Task: estimate the PBEsol on HSE06 geometries result for the O vacancy in tetragonal rutile tin dioxide (charge +1, spin 1/2, about C2v symmetry, nucleus: Sn with 6 O at 2.05 to 2.12 Å, 3.71 Å from the atom with the most spin) (remark: the isotropic part lacks core polarization).
Answer: a_iso(¹¹⁹Sn) -721 MHz and axial hyperfine parameter b(¹¹⁹Sn) in A∥ = a + 2b -9.83 MHz